Computed values

1. reaction Mo(N(CH3)2)* + H* → Mo* + HN(CH3)2* on Si-terminated tetragonal MoSi2(112): RPBE//rev-vdW-DF2 (remark: this method puts whole depositions too far uphill) ΔE_rxn (species adsorbed separately) 0.59 eV
2. crystalline InP (F-43m) containing 6.25 Si_In impurities per hundred In sites (1.2×10²¹ cm⁻³), neutral dopant repeated periodically, cell clamped at the dopant-free r2SCAN+rVV10 lattice, SO coupling ignored: HSE06 on r²SCAN geometries (remark: not checked against measurements) E_V(doped) − E_V(undoped) with the host cores aligned -0.110 eV, remaining spectral weight at the top of the valence band 93 %, fraction of the valence band edge state on silicon 0.6 %, change in CBM energy due to doping, with the host atom cores as reference -0.230 eV, spectral weight retained by the conduction band edge 94 %, Si character of the CBM 3.7 %
3. C at the coincidence interface of Al(111) with Al2-terminated α-Al2O3(0001), one solute per 0.83 nm² of interface, lattice-matched at 3:1 surface cells with a 30° twist, mismatch strain of 2.8% and 2.8% taken up by Al2O3: r2SCAN (remark: this method missed its lab check; an idealized interface, with no sites tried inside the Al2O3; the interface's composition is only metastable; a lower, rearranged form isn't counted; the fracture surfaces are metastable; the conductor would break within itself first) effect of solute on work of separation, per solute atom, Rice-Wang (positive = cohesion-enhancing, negative = embrittling), Al-side fracture surface carrying the solute 0.41 eV, areal change in interface separation energy caused by the solute, solute left on the Al surface 0.08 J m⁻²
4. Ni single atom on free-standing 1L 1H-MoS2 with an opposite-face S divacancy at minimum separation, at 6% biaxial tensile strain: RPBE on r²SCAN+rVV10 geometries (remark: the same calculation in r2SCAN+rVV10 missed its lab check; the saddle is unconfirmed; a lower path may be missing) E_TS − E_free atom for penetration through the sheet -3.93 eV, transition-state energy for passing through the sheet, relative to an adatom on the pristine sheet -1.07 eV
5. cyclo[C(CH3)(SiCl)CHCHCHCH] adsorbed on Sc/Si-terminated ScSi(010) (axes c < a < b): optB88-vdW//rev-vdW-DF2 (remark: the same calculation in rev-vdW-DF2 missed its lab check; some starts fell apart, so it may be short-lived) formation energy with CH4(g), SiH4(g), HCl(g) and H2(g) as reference species 5.11 eV
6. [In(SO4)2(H2O)4]⁻ dissolved in water, octahedral, singlet, ligand bound by 2 sulfuryl O; ligand, in any protonation state: sulfate: B3LYP-D4/C-PCM with no outer waters bond length from In to the ligand's sulfuryl O 2.143 Å, shortest In–OH2 bond length 2.219 Å, longest In–O(H2O) bond 2.224 Å
7. gaseous Al(Me-amd), name: (N,N'-dimethylacetamidinato)aluminium: binary-encounter-Bethe (BEB) theory on Hartree-Fock orbitals with an ωB97M-V threshold (remark: not checked against measurements) maximum total electron-impact ionization cross section 17.3 Å², electron ionization (EI) cross-section peak energy 69 eV
8. the gas-phase reaction GaH2(OH) → GaH(OH) + H: a collision-limit estimate on ωB97M(2)//PBE0-D3(BJ) (remark: not checked against measurements) maximum possible log10 k∞ at 200 °C, k∞ in s⁻¹ -20.0, maximum possible log10 k∞ at 300 °C, k∞ in s⁻¹ -13.6, maximum possible log10 k∞ at 400 °C, k∞ in s⁻¹ -9.1